Calculated properties

Task: estimate the PBE+D3(BJ) result for TiZrPTe2 (space group C2/m).
Answer: mean density of states in a window of roughly ±0.2 eV centred on EF 0.454 states/eV per atom

Task: estimate the r²SCAN result for the (001) face of CrTi2N3 (space group Immm) (slab thickness = 13.2 Å).
Answer: mean density of states in a window of roughly ±0.2 eV centred on EF 0.326 states/eV per atom, spin polarization P close to the Fermi level -9.44 % and highest spin magnetic moment among all atomic sites 2.549 μB